Calculated properties

[r2SCAN+rVV10] anti-aligned SnS₂ bilayer in the AbC AcB registry, registry given bottom first, anions in caps, symmetric dual-gate FET doping, electronic T = 300 K, frozen ions (remark: not checked against measurements; rough if the carriers fill a light pocket): height of the Fermi level above the top of the valence band at 3×10¹³ holes per square centimeter = 15 meV, height of the Fermi level above the top of the valence band at 1×10¹³ holes per square centimeter = 47 meV, height of the Fermi level above the top of the valence band at 0.3×10¹³ holes per square centimeter = 79 meV, EF − EC at n = 0.3×10¹³ cm⁻² = -38 meV, EF − EC at n = 1×10¹³ cm⁻² = 2 meV, EF − EC at n = 3×10¹³ cm⁻² = 55 meV